{"formula": "zircon-type BNbO4 (110) surface", "case": "4.4 Å film", "xc": "PBE0@PBE", "calculated band gap [eV]": 5.17}
{"formula": "cubic BaPtP", "sg": "P213, No. 198", "case": "S at the P position, 1 in 8", "xc": "PBE", "substitution energy E_sub [eV]": 0.07}
{"formula": "rock-salt MnO", "sg": "Fm-3m", "case": "(001) surface, 10.8 Å film", "xc": "PBEsol", "remark": "not the ground state", "mean nearest-neighbour distance [Å]": 2.170, "film thickness t from the outermost nuclear positions [Å]": 8.931, "minimum distance between any two atoms [Å]": 2.170}
{"formula": "orthorhombic molybdenum tetraboride", "sg": "Immm, No. 71", "case": "neutral Mo-site vacancy, 25-atom cell", "xc": "LDA", "remark": "doubtful: the average over energy may be far from the value at the Fermi level itself, and can even change the other way", "near-Fermi-level density of states (DOS, window half-width ≈ 0.4 eV) [states/eV per atom]": 0.200}
{"formula": "monoclinic Rh2CoNi2Al5 (100) surface", "sg": "C2/m, No. 12", "case": "17.6 Å film", "xc": "PET-OMat-S (machine-learned potential)", "surface energy per unit area [J/m²]": 1.76}
{"formula": "rhombohedral ordered Ga0.5Al0.5 (10-10) surface", "sg": "R-3m, No. 166", "case": "6.7 Å film", "xc": "PBE+D3", "remark": "doubtful: it includes the strain energy of another functional's geometry", "surface energy per unit area [J/m²]": 0.82}
{"formula": "orthorhombic ordered Sn0.5Ge0.25Si0.25O2", "sg": "Cmm2, No. 35", "case": "Sb at the Sn position (site 2 of 2), 1 in 8", "xc": "PBEsol", "a [Å]": 6.433, "unit cell dimension b [Å]": 6.435, "c-axis length [Å]": 6.041, "mean distance between the dopant and its 6 nearest neighbours [Å]": 2.042, "ΔV/V (per-atom volumes) [%]": 1.000}
{"formula": "monoclinic ordered Hf0.5Zr0.5O2 (100) surface", "sg": "P21, No. 4", "case": "10.1 Å film", "xc": "MACE-MPA-0 (machine-learned potential)", "surface energy per unit area [J/m²]": 1.49}